Computed values

RPBE//rev-vdW-DF2 run on the reaction RhCl(PF3)* → RhCl* + PF3* on Rh(111) (remark: this method puts whole depositions too far uphill) finished: reaction energy (each species adsorbed separately) = 0.17 eV
rev-vdW-DF2//r2SCAN+rVV10 run on CHF3 on fluorinated monoclinic HfO2(-111) with 18.3 F/nm², molecular adsorption, coverage 0.76 nm⁻² (remark: not checked against measurements; the surface is metastable, as it has a lower form) finished: adsorption energy (negative if bound) = -0.23 eV
ωB97M-V//ωB97X-D3(BJ) run on gas-phase protolysis MoO2Br2 + HN(CH3)2 → MoO2(N(CH3)2)Br + HBr (remark: this method missed its lab check on activation energies) finished: activation enthalpy at 298 K (from separated reactants, singlet path) = 37.5 kJ/mol
rev-vdW-DF2//r2SCAN+rVV10 run on a-Al2O3 (7.2 OH/nm²), reaction O-H* + MoCl5 → O-MoCl4* + HCl at a full inhibitor layer of bis(dimethylamino)dimethylsilane (bound by SiMe2(NMe2)2 + H* → SiC4H12N* + C2H7N; 1.8 per nm²), 1.11 nm² periodic slab model (remark: not checked against measurements; one patch of a glass that a learned potential made; the slab has a lower form; the top may be a constrained point on the way into the layer) finished: transition-state energy (relative to the separated reactants) = -0.27 eV, shift of the transition-state energy by the inhibitor (inhibited less uninhibited surface, each at its best site) = 0.74 eV
HSE06 run on zinc-blende GeSi, point defect Cr(Ge) finished: distance from the Cr atom to its nearest neighbour, Si (charge 0) = 2.43 Å, displacement of the Cr atom from the lattice site (charge 0) = 0.14 Å, distance from the Cr atom to its nearest neighbour, Si (charge -1) = 2.39 Å, displacement of the Cr atom from the lattice site (charge -1) = 0.09 Å
ωB97X-D3(BJ) run on gaseous GeMe2F2⁺, doublet, cation of: difluorodimethylgermane finished: highest Hirshfeld spin population on one methyl ligand = 0.64, Hirshfeld spin population on each F atom = 0.04
LDA run on wurtzite ZnO containing 8.33 at.% beryllium relative to total cations, (0001)-oriented film at +1% biaxial strain, single Zn44Be4O48 special quasirandom structure (remark: the same calculation in r2SCAN+rVV10 missed its lab check) finished: optical permittivity perpendicular to c = 4.69, optical permittivity along c = 4.74
ωB97X-D3(BJ) run on gas-phase reaction Ti(N(CH3)2)4 + Si(NH2)4 → Ti(NHSi(NH2)3)(N(CH3)2)3 + HN(CH3)2, second reactant: a molecular model of an amino group; surface modeled: silicon nitride finished: Ti-N distance (reacting bond in the first reactant) = 1.90 Å, Ti-N Mayer bond order (reacting bond in the first reactant) = 0.96, Hirshfeld charge on the Ti in the first reactant = 0.51 e, H-N distance (reacting bond in the second reactant) = 1.01 Å, H-N Mayer bond order (reacting bond in the second reactant) = 0.95